Computed values

compound; space group; system; theory; remark; result; measured
CoPd; Pmma; +3% biaxial strain in the (001) plane, other dimensions held; PBEsol+SOC; -; magnetic moment per atom 1.13 μ_B/atom; unstrained CoPd (phase not stated): saturation moment per atom = 1.16 μB
Fe2LaO; Imma; -; PBEsol; -; "D_calc 7.532 g/cm3; mean distance to the closest neighbouring atom 2.023 Å; a-axis lattice constant 5.016 Å; b-axis lattice constant 6.970 Å; c-axis lattice parameter 6.724 Å; ⟨d⟩ from the La site to its 20 NNs 3.279 Å"; -
C8O4Te2; Pnnm; +2% biaxial strain in the (001) plane; HSE06+D3; -; "a-axis lattice constant 4.503 Å; b-axis lattice constant 9.042 Å; c-axis lattice parameter 12.04 Å; D_calc 2.814 g/cm3; mean distance to the closest neighbouring atom 1.378 Å; minimum first-shell distance around C 1.205 Å"; -
orthorhombic TiIrSi; Pnma; -; MGGAC; -; density of electronic states g(E) within roughly 0.4 eV on either side of the Fermi level 0.595 states/eV per atom; -
hexagonal LaCuP; P6₃/mmc; -; r²SCAN; -; heat of formation -1.13 eV/atom; -
rhombohedral Rb₅LiSbAs; R3m; -; PET-OMat-S (machine-learned potential); -; volume 40.8 Å3/atom; -
triclinic RuCo₃NiAg₃; P1; P1 order with 40% unlike pairs; MACE-MPA-0 (machine-learned potential); -; heat of formation 0.34 eV/atom; -
monoclinic MoF₅; C2/m; -; rev-vdW-DF2; -; maximum spin magnetic moment on a single atom 0.815 μ_B; -
MgSnBi2; I-42d; at 3 GPa; r²SCAN; -; relative volume change -7.143 %; -
Ba2Au3Pb4As; P-4m2; -; r²SCAN; -; heat of formation -0.52 eV/atom; -
rhombohedral Nb₃W₃Ga₂; R32; -; r²SCAN; -; density of electronic states g(E) within roughly 0.2 eV on either side of the Fermi level 0.975 states/eV per atom; -
triclinic C₅H₅BrNO₄Re; P1̄; at 1 GPa; rVV10; without LO-TO splitting; ω_max(Γ) 3246 cm-1; -
trigonal IrCu₂Te₆; P3̄1m; -; r2SCAN-L; doubtful: it includes the strain energy of another functional's geometry; heat of formation -0.10 eV/atom; -
hexagonal Zr₃Co₂PdAl₃; P6̄2m; -; PET-OMat-S (machine-learned potential); -; volume 16.5 Å3/atom; -
monoclinic ScInAl₂O₆; Cm; -; r²SCAN; -; heat of formation -2.95 eV/atom; -
ZrTiSe2Te2; P-3m1; -; r2SCAN+rVV10; -; density of electronic states g(E) within roughly 0.2 eV on either side of the Fermi level 0.428 states/eV per atom; -
MgAg2HfSe4; I-4; -; r²SCAN; -; "c13 45.00 GPa; c33 59.20 GPa; c44 13.31 GPa; isotropic Poisson ratio (VRH) 0.400; polycrystalline longitudinal sound velocity 3.375 km/s; polycrystalline shear wave velocity 1.377 km/s"; -
BaNbS3; Pm-3m; +1% biaxial strain in the (001) plane; HSE12s; -; calculated band-gap energy 0.00 eV; -
Ba3CaIr2O8; P-3m1; on the lattice of Ba3CaCo2O8; PBEsol; -; density of electronic states g(E) within roughly 0.4 eV on either side of the Fermi level 0.359 states/eV per atom; -
monoclinic V₅Pd; C2/m; -1.5% biaxial strain in the (001) plane; HSE06; -; "density of electronic states g(E) within roughly 0.2 eV on either side of the Fermi level 0.533 states/eV per atom; strain energy per atom 5.908 meV per atom; mean in-plane stress σ∥ (positive = tensile) -5.153 GPa"; -
rhombohedral Na₂HgMnCl₆; R3; -; r²SCAN; -; maximum spin magnetic moment on a single atom 4.382 μ_B; -
CaAgAs; P63mc; -; PBEsol; -; heat of formation -0.77 eV/atom; -
SnPbGe2; Pmc21; -; MACE-MPA-0 (machine-learned potential); -; heat of formation 0.13 eV/atom; -
orthorhombic Ga₆AlPSb₆; Imm2; -2% biaxial strain in the (001) plane; PBEsol; -; "strain energy per atom 6.413 meV per atom; mean in-plane stress σ∥ (positive = tensile) -1.939 GPa"; -
monoclinic CeMnOTe₂; C2/m; -; PET-OMat-S (machine-learned potential); -; compression modulus 51 GPa; -
tetragonal La₂Ir₃CuGa₄; P4̄m2; -1% biaxial strain in the (110) plane; HSEsol; -; calculated band-gap energy 0.00 eV; -
NaFeP; P4/nmm; at 1.5 GPa; vdW-DF-cx; -; volume 15.6 Å3/atom; -
Fe2Ni3Cu; P4/mmm; +1.5% biaxial strain in the (110) plane; SevenNet-0 (machine-learned potential); -; "strain energy per atom 1.814 meV per atom; mean in-plane stress σ∥ (positive = tensile) 1.616 GPa"; -
SnVMoS6; P3m1; at 3 GPa; HSE06; -; "density of electronic states g(E) within roughly 0.2 eV on either side of the Fermi level 0.108 states/eV per atom; degree of spin polarisation around EF 34.94 %; maximum spin magnetic moment on a single atom 1.214 μ_B"; -
orthorhombic Ta₇V; Pmmm; -; MACE-MPA-0 (machine-learned potential); -; volume 17.7 Å3/atom; -
monoclinic Fe₉CoPt₂; C2/m; -; PBEsol; -; volume 12.0 Å3/atom; -
B5PAs3Sb; R3m; -; MACE-MPA-0 (machine-learned potential); -; volume 14.3 Å3/atom; -